1. the transition state of the gas-phase ligand exchange GaH2(CH3) + AlH3 → GaH3 + AlH2(CH3), singlet path: ωB97X-D3(BJ) r(Ga–C) for the bond being broken 2.01 Å, Ga–C Mayer BO (bond being broken) 0.93, r(Al–H) for the bond being broken 2.43 Å, Al–H Mayer BO (bond being broken) 0.14, Ga-H distance (forming bond) 1.60 Å, Mayer bond order of the forming Ga-H bond 0.81